Formula & Space group & Functional & Bulk modulus [GPa] & measured \\
\hline
InGa$_2$P$_3$ & P3m1 & PET-OMAD-S (machine-learned potential) & 72 & - \\
AlB$_3$N$_4$ & P$\bar{4}$3m & DFT-PBE & 305 & - \\
zinc-blende InSb & F-43m & DFT-PBE & 37 & bulk modulus = 47 GPa (zincblende) \\
AlBN$_2$ & P$\bar{4}$m2 & DFT-PBEsol & 268 & - \\
NaCl-type BiSc & - & revTPSS & 63 & - \\
MoPd3 & I4/mmm & PET-MAD-S 1.6 (machine-learned potential) & 188 & - \\
AgAl3 & P4/mmm & PET-OMAD-S (machine-learned potential) & 90 & - \\
BSb & F$\bar{4}$3m & DFT-PBEsol & 106 & - \\